{"compound": "bare Co(0001)", "system": "ordered monolayer of the thiol C12H26S (R-SH → RS* + ½ H2, R = dodecyl)", "method": "r²SCAN+rVV10 on rev-vdW-DF2 geometries", "remark": "not checked against measurements; a small difference, which magnifies errors", "incremental reaction energy per added molecule (3.81 → 4.76 nm⁻², negative if exothermic) [eV]": -2.4, "incremental reaction energy per added molecule (4.76 → 5.44 nm⁻², negative if exothermic) [eV]": -3.2}
{"compound": "bare α-Al2O3(1-102) slab", "system": "ordered monolayer of the carboxylic acid C11H5F17O2 (R-COOH → RCOO* + H*, R = 1H,1H,2H,2H-perfluorodecyl, H* on a surface anion)", "method": "rev-vdW-DF2", "remark": "not checked against measurements; a small difference, which magnifies errors", "incremental reaction energy per added molecule (2.05 → 2.74 nm⁻², negative if exothermic) [eV]": -3.5, "incremental reaction energy per added molecule (2.74 → 3.08 nm⁻², negative if exothermic) [eV]": -3.7}
{"compound": "pristine Ta(110)", "system": "ordered monolayer of the sulfonic acid C4H10O3S (R-SO3H → RSO3* + ½ H2, R = butyl)", "method": "BEEF-vdW on rev-vdW-DF2 geometries", "remark": "not checked against measurements; a small difference, which magnifies errors", "incremental reaction energy per added molecule (3.72 → 4.35 nm⁻², negative if exothermic) [eV]": -2.6, "incremental reaction energy per added molecule (4.35 → 5.21 nm⁻², negative if exothermic) [eV]": -0.9}
{"compound": "unmodified NiAl (110) surface", "system": "ordered monolayer of the phosphonic acid C7H9O3P (R-PO(OH)2 → RPO3H* + ½ H2, R = benzyl)", "method": "rev-vdW-DF2", "remark": "not checked against measurements; a small difference, which magnifies errors", "incremental reaction energy per added molecule (3.46 → 4.33 nm⁻², negative if exothermic) [eV]": -2.4}
{"compound": "bare monoclinic HfO2(-111)", "system": "ordered monolayer of the thiol C6HF5S (R-SH → RS* + H*, R = pentafluorophenyl, H* on a surface anion)", "method": "rev-vdW-DF2", "remark": "not checked against measurements; a small difference, which magnifies errors; at one density or more, protons moved, so the layer isn't quite the equation's product", "incremental reaction energy per added molecule (2.29 → 3.44 nm⁻², negative if exothermic) [eV]": -0.8}
{"compound": "uncovered β-Ga2O3 (010) surface", "system": "ordered monolayer of the alcohol C18H38O (R-OH → RO* + H*, R = octadecyl, H* on a surface anion)", "method": "rev-vdW-DF2", "remark": "not checked against measurements; the uncoated surface has a lower, rebuilt form; a small difference, which magnifies errors", "incremental reaction energy per added molecule (2.91 → 4.37 nm⁻², negative if exothermic) [eV]": -2.8}
{"compound": "bare WC(0001), ending in W", "system": "ordered monolayer of the amine C10H6F17N (R-NH2 → RNH2*, R = 1H,1H,2H,2H-perfluorodecyl)", "method": "rev-vdW-DF2", "remark": "not checked against measurements; a small difference, which magnifies errors", "incremental reaction energy per added molecule (2.28 → 2.73 nm⁻², negative if exothermic) [eV]": -1.5, "incremental reaction energy per added molecule (2.73 → 3.42 nm⁻², negative if exothermic) [eV]": -2.3}
{"compound": "pristine Rh(111)", "system": "ordered monolayer of the alcohol C18H38O (R-OH → RO* + ½ H2, R = octadecyl)", "method": "BEEF-vdW on rev-vdW-DF2 geometries", "remark": "not checked against measurements; a small difference, which magnifies errors", "incremental reaction energy per added molecule (4.02 → 4.60 nm⁻², negative if exothermic) [eV]": -0.2, "incremental reaction energy per added molecule (4.60 → 5.36 nm⁻², negative if exothermic) [eV]": -1.6}
{"compound": "unmodified TiN (100) surface", "system": "ordered monolayer of the carboxylic acid C19H38O2 (R-COOH → RCOO* + ½ H2, R = octadecyl)", "method": "BEEF-vdW on rev-vdW-DF2 geometries", "remark": "not checked against measurements; a small difference, which magnifies errors", "incremental reaction energy per added molecule (3.20 → 3.74 nm⁻², negative if exothermic) [eV]": -4.4, "incremental reaction energy per added molecule (3.74 → 4.48 nm⁻², negative if exothermic) [eV]": -3.6}
{"compound": "pristine W(110)", "system": "ordered monolayer of the carboxylic acid C9H18O2 (R-COOH → RCOO* + ½ H2, R = octyl)", "method": "BEEF-vdW on rev-vdW-DF2 geometries", "remark": "not checked against measurements; a small difference, which magnifies errors; at one density or more, a carboxylate has bent over, and binds through its carbon too", "incremental reaction energy per added molecule (4.04 → 4.72 nm⁻², negative if exothermic) [eV]": -1.3}
{"compound": "pristine Au(111)", "system": "ordered monolayer of the phosphonic acid C7H9O3P (R-PO(OH)2 → RPO3H* + ½ H2, R = benzyl)", "method": "BEEF-vdW on rev-vdW-DF2 geometries", "remark": "not checked against measurements; without the herringbone reconstruction; a small difference, which magnifies errors", "incremental reaction energy per added molecule (3.43 → 3.92 nm⁻², negative if exothermic) [eV]": 0.7, "incremental reaction energy per added molecule (3.92 → 4.58 nm⁻², negative if exothermic) [eV]": -0.4}
{"compound": "pristine Ir(111)", "system": "ordered monolayer of the alkyne C6H10 (R-C≡CH → RCC* + ½ H2, R = butyl)", "method": "r²SCAN+rVV10 on rev-vdW-DF2 geometries", "remark": "not checked against measurements; a thicker slab probably binds a little more strongly; a small difference, which magnifies errors", "incremental reaction energy per added molecule (3.93 → 4.49 nm⁻², negative if exothermic) [eV]": -1.2, "incremental reaction energy per added molecule (4.49 → 5.24 nm⁻², negative if exothermic) [eV]": -1.0}
{"compound": "bare tetragonal SrTiO3(001), TiO2-ended", "system": "ordered monolayer of the phosphonic acid C4H11O3P (R-PO(OH)2 → RPO3H* + H*, R = butyl, H* on a surface anion)", "method": "optB88-vdW on rev-vdW-DF2 geometries", "remark": "not checked against measurements; a small difference, which magnifies errors", "incremental reaction energy per added molecule (2.20 → 3.30 nm⁻², negative if exothermic) [eV]": -3.8}
{"compound": "pristine Nb(110)", "system": "ordered monolayer of the carboxylic acid C11H5F17O2 (R-COOH → RCOO* + ½ H2, R = 1H,1H,2H,2H-perfluorodecyl)", "method": "rev-vdW-DF2", "remark": "not checked against measurements; a small difference, which magnifies errors; at one density or more, a carboxylate has bent over, and binds through its carbon too", "incremental reaction energy per added molecule (2.61 → 3.26 nm⁻², negative if exothermic) [eV]": -4.6, "incremental reaction energy per added molecule (3.26 → 3.72 nm⁻², negative if exothermic) [eV]": -2.9}
{"compound": "pristine Al(111)", "system": "ordered monolayer of the phosphonic acid C11H25O4P (R-PO(OH)2 → RPO3H* + ½ H2, R = 11-hydroxyundecyl)", "method": "rev-vdW-DF2", "remark": "not checked against measurements; a thicker slab binds a little more weakly; a small difference, which magnifies errors", "incremental reaction energy per added molecule (3.63 → 4.15 nm⁻², negative if exothermic) [eV]": -3.5, "incremental reaction energy per added molecule (4.15 → 4.84 nm⁻², negative if exothermic) [eV]": -2.7}
{"compound": "unmodified GaN (10-10) surface", "system": "ordered monolayer of the carboxylic acid C7HF5O2 (R-COOH → RCOO* + H*, R = pentafluorophenyl, H* on a surface anion)", "method": "optB88-vdW on rev-vdW-DF2 geometries", "remark": "not checked against measurements; a small difference, which magnifies errors", "incremental reaction energy per added molecule (2.43 → 3.04 nm⁻², negative if exothermic) [eV]": -4.2, "incremental reaction energy per added molecule (3.04 → 4.06 nm⁻², negative if exothermic) [eV]": -3.3}
{"compound": "bare rutile TiO2(110)", "system": "ordered monolayer of the thiol C10H5F17S (R-SH → RS* + H*, R = 1H,1H,2H,2H-perfluorodecyl, H* on a surface anion)", "method": "optB88-vdW on rev-vdW-DF2 geometries", "remark": "not checked against measurements; sensitive to the slab's thickness; a small difference, which magnifies errors", "incremental reaction energy per added molecule (2.09 → 2.61 nm⁻², negative if exothermic) [eV]": -1.6}
{"compound": "α-quartz SiO2(0001) with 9.7 geminal silanols per nm²", "system": "ordered monolayer of the silanetriol C6H3F5O3Si (O-H* + R-Si(OH)3 → O-Si(OH)2R* + H2O, R = pentafluorophenyl)", "method": "BEEF-vdW on rev-vdW-DF2 geometries", "remark": "not checked against measurements; the silanes aren't cross-linked; a small difference, which magnifies errors; at one density or more, includes a rearrangement of the surface", "incremental reaction energy per added molecule (2.44 → 3.25 nm⁻², negative if exothermic) [eV]": 0.3}
{"compound": "pristine Ag(111)", "system": "ordered monolayer of the alcohol C12H26O (R-OH → RO* + ½ H2, R = dodecyl)", "method": "optB88-vdW on rev-vdW-DF2 geometries", "remark": "not checked against measurements; a small difference, which magnifies errors", "incremental reaction energy per added molecule (3.97 → 4.63 nm⁻², negative if exothermic) [eV]": -1.3, "incremental reaction energy per added molecule (4.63 → 5.56 nm⁻², negative if exothermic) [eV]": -1.0}
{"compound": "bare rutile SnO2(110)", "system": "ordered monolayer of the alcohol C12H26O (R-OH → RO* + H*, R = dodecyl, H* on a surface anion)", "method": "r²SCAN+rVV10 on rev-vdW-DF2 geometries", "remark": "not checked against measurements; sensitive to the slab's thickness; a small difference, which magnifies errors; at one density or more, protons moved, so the layer isn't quite the equation's product", "incremental reaction energy per added molecule (3.11 → 4.66 nm⁻², negative if exothermic) [eV]": -1.7}
{"compound": "pristine Cu(110)", "system": "ordered monolayer of the amine C10H6F17N (R-NH2 → RNH2*, R = 1H,1H,2H,2H-perfluorodecyl)", "method": "r²SCAN+rVV10 on rev-vdW-DF2 geometries", "remark": "not checked against measurements; a thicker slab binds a little more weakly; a small difference, which magnifies errors", "incremental reaction energy per added molecule (2.79 → 3.19 nm⁻², negative if exothermic) [eV]": -1.7, "incremental reaction energy per added molecule (3.19 → 3.72 nm⁻², negative if exothermic) [eV]": -1.8}
{"compound": "bare (001)-oriented monoclinic ZrO2 surface", "system": "ordered monolayer of the phosphonic acid C10H6F17O3P (R-PO(OH)2 → RPO3H* + H*, R = 1H,1H,2H,2H-perfluorodecyl, H* on a surface anion)", "method": "r²SCAN+rVV10 on rev-vdW-DF2 geometries", "remark": "not checked against measurements; the surface may rebuild to a lower form; a small difference, which magnifies errors; at one density or more, protons moved, so the layer isn't quite the equation's product; at one density or more, includes a rearrangement of the surface; at one density or more, the reference surface relaxed to a lower form", "incremental reaction energy per added molecule (1.86 → 2.48 nm⁻², negative if exothermic) [eV]": -4.0}
{"compound": "bare AlN(10-10)", "system": "ordered monolayer of the phosphonic acid C12H24F3O3P (R-PO(OH)2 → RPO3H* + H*, R = 12,12,12-trifluorododecyl, H* on a surface anion)", "method": "r²SCAN+rVV10 on rev-vdW-DF2 geometries", "remark": "not checked against measurements; a small difference, which magnifies errors; at one density or more, protons moved, so the layer isn't quite the equation's product; at one density or more, the molecules pull a cation off the surface, and may etch it", "incremental reaction energy per added molecule (3.24 → 4.32 nm⁻², negative if exothermic) [eV]": -4.3}
{"compound": "unmodified RuO2 (110) surface", "system": "ordered monolayer of C6H6O (R-OH → RO* + H*, R = phenyl, H* on a surface anion)", "method": "optB88-vdW on rev-vdW-DF2 geometries", "remark": "not checked against measurements; r2SCAN+rVV10's magnetism here may be an artefact; a small difference, which magnifies errors; at one density or more, without spin, though the layer may be magnetic", "incremental reaction energy per added molecule (2.55 → 3.40 nm⁻², negative if exothermic) [eV]": -1.2, "incremental reaction energy per added molecule (3.40 → 5.10 nm⁻², negative if exothermic) [eV]": -1.3}